First-principles data

* marcasite-type cobalt diselenide, point defect Al_Co, 1 in 8: optPBE-vdW (remark: doubtful: it includes the strain energy of another functional's geometry) energy of substitution -0.45 eV
* YZr4N4 (I4/m), C substituting for N, 1 in 16: r²SCAN energy of substitution 1.57 eV
* MnFe4 (Fmmm), (0 0 1) surface, 9.9 Å film: HSEsol net spin moment 2.91 μB/atom
* ordered Ba0.25Sr0.75S (P6_3/mmc): MACE-MPA-0 (machine-learned potential) elastic modulus C44 22.57 GPa, highest phonon frequency at q = 0 for the cell used in the calculation 271.0 cm-1, E_mix (ref. BaS and SrS, both P63/mmc) 26.39 meV per atom, polycrystalline Poisson's ratio ν (Hill average) 0.265, longitudinal acoustic velocity (polycrystalline average) 4.591 km s⁻¹, vt (polycrystal) 2.598 km s⁻¹
* chalcopyrite silver indium ditelluride, point defect Lu_In, 1 in 8: PET-OMAD-S (machine-learned potential) energy of substitution -1.13 eV
* Ba3Nb2TiO9 (P-3m1), neutral point defect v_Nb, 30-atom cell: GGA-PBEsol electronic density of states near the Fermi level (within about 0.4 eV) 0.494 states/eV per atom
* NaVF4 (P2_1/c), point defect Cl_F (site 3 of 4), 1 in 32: HSE (remark: doubtful: it includes the strain energy of another functional's geometry) energy of substitution 2.75 eV
* TiRh8, (110) slab, about 11 Å thick ({100} on the underlying cubic axes), with Pd for the outermost Rh: HISS work function Φ 4.64 eV
* V4CuAgGa2 (Pm): r2SCAN+D3(BJ) electronic density of states near the Fermi level (within about 0.4 eV) 0.641 states/eV per atom, E_mix (ref. V2CuGa and V2AgGa, both P21/m) 13.48 meV per atom
* SrAgVTe3 (P2_1/m): GGA-PBEsol net spin moment 0.34 μB/atom
* CaYO2Cl (C2/m), (0 1 0) surface, 3.9 Å film: HSE mean nearest-neighbour distance 2.259 Å, z_max − z_min of the slab's atomic positions 2.227 Å, closest atom–atom distance 2.108 Å
* dittmarite-type KH2MnPO5: r²SCAN (remark: not the ground state) heat of formation -2.03 eV atom⁻¹
* Ta2MoZnGa (Pmc21): r²SCAN avg. distance from Zn to its 9 NNs 2.625 Å
* GeAs2Te4 (R-3m), vanadium-for-Te substitution (3-fold site), 1 in 16: GAM (remark: doubtful: the moment doesn't fit the electron count, so bands are partly filled on this k-mesh) total spin magnetic moment of the cell 2.611 μ_B, highest spin magnetic moment among all atomic sites 2.462 μ_B
* ordered Zr0.75Ti0.25Se0.25Te1.75 (P3m1), neutral point defect v_Zr (site 3 of 3), 36-atom cell: GAM electronic density of states near the Fermi level (within about 0.4 eV) 0.532 states/eV per atom
* brownmillerite C2A, point defect Pd_Ca, 6.25% Pd: PBEsol+DMFT highest long-lived on-site d-electron moment in the paramagnetic (PM) phase 1.693 μ_B, instantaneous d-shell moment (maximum over sites) 1.767 μ_B